Simulation summary

r²SCAN+D4 predicts that rhombohedral CuI (R-3m) has a magnetic moment of 0.00 μB per atom. r²SCAN+rVV10 gives KNbO2 (P63/mmc) a magnetic moment of 0.00 μB per atom. r2SCAN meta-GGA predicts that Li2Hg3PbBi4 (P4/mmm) has a magnetic moment of 0.00 μB per atom. r2SCAN meta-GGA predicts that RbSbO2 (C2/c) has a magnetic moment of 0.00 μB per atom.